DFT results

crystal	case	theory	remark	reaction threshold energy from thermochemistry at 0 K [eV]
dissociative attachment process e + CH2FCH=CH2 → H⁻ + CH2FCCH2 in the gas phase	parent molecule: 3-fluoropropene	ωB97M-V//ωB97X-D3(BJ)	not checked against measurements	3.88
dissociative electron capture by gaseous HfClBr to give HfBr⁻ and atomic chlorine	-	ωB97M-V//ωB97X-D3(BJ)	not checked against measurements; spin-contaminated	4.75
dissociative electron capture by gaseous IrO2Cl2 to give IrOCl2⁻ and atomic oxygen	-	PBE0-D3(BJ)//ωB97X-D3(BJ)	not checked against measurements	0.35
neutral loss of OH on electron ionization of gaseous BO(OH) (products: BO⁺ + OH + 2 e⁻)	-	r2SCAN-D4//ωB97X-D3(BJ)	not checked against measurements	19.20
the gas-phase dissociative ionization e⁻ + Co(CO)(NO)(OH2) → Co(NO)(OH2) + CO⁺ + 2 e⁻	-	B2GP-PLYP-D3(BJ)//ωB97X-D3(BJ)	not checked against measurements	15.43
gas-phase dissociative electron attachment e⁻ + Rh(C5Me5)(C2H4) → Rh(C5Me5)⁻ + C2H4	-	PBE0-D3(BJ)//ωB97X-D3(BJ)	not checked against measurements	1.50
gas-phase dissociative electron attachment e⁻ + InH3(NCMe) → InH3⁻ + MeCN	NCMe: acetonitrile	CCSD(T)//ωB97X-D3(BJ)	not checked against measurements	-0.02
gas-phase dissociative electron attachment e⁻ + Zr(MeCp)(OMe) → Zr(MeCp) + OCH3⁻	-	B2GP-PLYP-D3(BJ)//ωB97X-D3(BJ)	not checked against measurements; a ground state's spin is unsure; an electronic state is unsure	4.03